Simulation summary

r2SCAN on HSE06 geometries gives the N<sub>i</sub> defect in GaN (charge +1, spin 1, about Cs symmetry, nucleus: N with 4 Ga at 1.90 to 1.96 Å, 2.85 Å from the atom with the most spin, mean of 2 alike) (remark: the sign means little, as η is near 1) an e²Qq/h (¹⁴N) of -0.53 MHz. hybrid DFT (HSE06) gives H<sub>i</sub>-V<sub>N</sub> in AlN (charge +1, spin 1/2, about C1 symmetry, nucleus: N with 4 Al at 1.85 to 1.90 Å, 1.85 Å from the atom with the most spin, mean of 2 alike) (remark: this charge is never the stable one; the sign means little, as η is near 1) an e²Qq/h (¹⁴N) of 0.15 MHz and an EFG asymmetry parameter η of 1.